{"compound": "LaSe(100) on Li3As(10-11)", "method": "r2SCAN+rVV10", "closest atomic contact across the interface [Å]": 2.34, "potential step due to the interface dipole [eV]": 0.49}
{"compound": "SiTe2(10-10) on AgScSe2(10-10)", "method": "r2SCAN+rVV10", "closest atomic contact across the interface [Å]": 2.61, "potential step due to the interface dipole [eV]": -0.55}
{"compound": "Zr5Al3C(10-10) on rhombohedral LaAlO3(01-12)", "method": "r2SCAN+rVV10", "closest atomic contact across the interface [Å]": 1.76}
{"compound": "Pnnm Pd2B(010) on Pnnm RuSb2(101)", "method": "r2SCAN+rVV10", "closest atomic contact across the interface [Å]": 2.09, "potential step due to the interface dipole [eV]": 0.00}
{"compound": "Fd-3m C(111) on P-3m1 CaCd2As2(0001)", "method": "r2SCAN+rVV10", "closest atomic contact across the interface [Å]": 2.15}
{"compound": "Ta4N5(100) on GaGeTe(0001)", "method": "r2SCAN+rVV10", "closest atomic contact across the interface [Å]": 2.80, "potential step due to the interface dipole [eV]": -0.52}
{"compound": "Fm-3m NiSi2(111) on R-3m Sb2Te3(0001)", "method": "r2SCAN+rVV10", "closest atomic contact across the interface [Å]": 2.84, "potential step due to the interface dipole [eV]": 0.18}
{"compound": "ZrAl3(001) on CaZn2As2(10-11)", "method": "r2SCAN+rVV10", "closest atomic contact across the interface [Å]": 2.44, "potential step due to the interface dipole [eV]": 0.80}